| Formula | Space group | Case | Method | Result |
|---|---|---|---|---|
| Cl₅N₂P | P1 | - | r2SCAN+D3(BJ) | density ρ 1.890 g/cm3; ⟨dNN⟩ 1.821 angstrom; lattice constant a 5.872 angstrom; lattice parameter b 6.014 angstrom; lattice parameter c 6.334 angstrom; avg. 1NN shell distance (Cl site) 2.069 angstrom |
| Ba₂BiNi₄Sn₃ | P-4m2 | - | r²SCAN | density ρ 7.893 g/cm3; ⟨dNN⟩ 2.805 angstrom; lattice constant a 4.643 angstrom; lattice parameter c 10.48 angstrom; avg. 1NN shell distance (Ni site) 2.653 angstrom |
| Fe₃Ta₂V | R-3m | spins parallel | LDA | magnetic moment 0.15 μB per atom |
| GeI₂SeSr₄ | P2/m | - | PET-OMAD-S (machine-learned potential) | formation energy from the elements -1.44 eV per atom |